{"compound": "amorphous InGaZnO4 generated with a cooling rate of 270 K/ps", "system": "O atom (neighbours Zn at 2.01 Å (which has 3 O), Ga at 2.02 Å (4 O), Zn at 2.08 Å (4 O), In at 2.19 Å (5 O); 2.51 Å from the defect) at an O vacancy holding one H (charge +1; as H on metal; the missing O was bonded to 1 In, 1 Ga and 1 Zn; nearest metals Ga at 1.8 Å, Zn at 1.9 Å, In at 2.2 Å, Zn at 3.2 Å and Ga at 3.2 Å)", "method": "r2SCAN meta-GGA", "remark": "not checked against measurements; a learned potential made the glass; without the cell's charged background, about 0.2 eV higher per unit of positive charge; with the core hole its sign may differ", "initial-state ΔBE(O 1s) vs. the O mean in the defect-free film [eV]": 0.04, "initial-state O 1s core-level binding energy shift relative to the same atom in the defect-free structure [eV]": 0.54}